r2SCAN on HSE06 geometries run on AlN, Y_Al-N_i complex, charge 0, spin 1/2, about Cs symmetry, nucleus: Al with 4 N at 1.79 to 1.88 Å, 1.79 Å from the atom with the most spin, mean of 2 alike (remark: the isotropic part lacks core polarization) finished: isotropic hyperfine parameter a for ²⁷Al = 32.3 MHz, ²⁷Al anisotropic hyperfine constant b (A∥ = a + 2b) = 6.69 MHz